Formula  Symmetry  Functional  Result  experiment
Y4CoSe3  P2/c  r²SCAN shifted to the HSE06 gap  refractive index n for 589 nm light polarised at 9° to the c axis 2.62; refractive index n_b at 589 nm 3.10; refractive index at 589 nm nearly parallel to a* 3.46  -
NpBi6O12  R-3  r²SCAN shifted to the HSE06 gap  ordinary refractive index at 589 nm 2.39; RI at 589 nm (along c) 2.44  -
Rb4La3PuO8  R-3m  r²SCAN shifted to the HSE06 gap  ordinary refractive index at 589 nm 1.99; RI at 589 nm (along c) 1.86  -
HgTl3Li3Br8  R-3m  r²SCAN+rVV10 shifted to the HSE06 gap  ordinary refractive index at 589 nm 2.13; RI at 589 nm (along c) 2.22  -
Ca2Na2CsF7  I4/mmm  r²SCAN shifted to the HSE06 gap  ordinary refractive index at 589 nm 1.43; RI at 589 nm (along c) 1.44  -
W2TlRb3S8  P-3m1  r²SCAN+rVV10 shifted to the HSE06 gap  ordinary refractive index at 589 nm 2.69; RI at 589 nm (along c) 2.59  -
MgV2O10P2  C2/m  r²SCAN+U shifted to the HSE06 gap  refractive index n_b at 589 nm 1.72; index of refraction at 21° to the a-axis for a wavelength of 589 nm 1.74; refractive index n for 589 nm light polarised at 26° to the c axis 1.85  -
AsOF3  P1  r²SCAN+rVV10 shifted to the HSE06 gap  index of refraction at 41° to the b-axis for a wavelength of 589 nm 1.52; refractive index n for 589 nm light polarised at 30° to the c axis 1.54; index of refraction at 10° to the a-axis for a wavelength of 589 nm 1.59  -
TiAg2TeO6  R3  r²SCAN shifted to the HSE06 gap  ordinary refractive index at 589 nm 2.28; RI at 589 nm (along c) 2.22  -
Rb2Cr2O7  P21/c  r²SCAN shifted to the HSE06 gap  index of refraction at 56° to the a-axis for a wavelength of 589 nm 1.86; refractive index n_b at 589 nm 1.91; refractive index n for 589 nm light polarised at 30° to the c axis 1.97  Rb2Cr2O7 (phase not stated): refractive index 1.712 (at 589 nm, least principal value)
defect stannite ZnGa2Se4  I-42m  r²SCAN shifted to the HSE06 gap  ordinary refractive index at 589 nm 2.87; RI at 589 nm (along c) 2.83  -
C7H12NO5P  P-1  r²SCAN+rVV10 shifted to the HSE06 gap  index of refraction at 47° to the b-axis for a wavelength of 589 nm 1.54; refractive index n for 589 nm light polarised at 58° to the c axis 1.76; refractive index n for 589 nm light polarised at 40° to the c axis 1.81  -
LaBaBS4  P21/m  r²SCAN shifted to the HSE06 gap  refractive index n for 589 nm light polarised at 54° to the c axis 2.44; refractive index n_b at 589 nm 2.45; index of refraction at 35° to the a-axis for a wavelength of 589 nm 2.50  -
CuNaCl2  Pnma  r²SCAN shifted to the HSE06 gap  refractive index n_a at 589 nm 1.74; refractive index n_b at 589 nm 1.70; RI at 589 nm (along c) 1.77  -
TbPr2Cs3Te6  C2/m  r²SCAN+rVV10 shifted to the HSE06 gap  index of refraction at 589 nm for light polarized perpendicular to the ab-plane 2.63; refractive index n_b at 589 nm 2.88; refractive index n_a at 589 nm 2.89  -
ReTb3O7  Amm2  r²SCAN shifted to the HSE06 gap  refractive index n_a at 589 nm 2.44; refractive index n_b at 589 nm 2.31; RI at 589 nm (along c) 2.24  -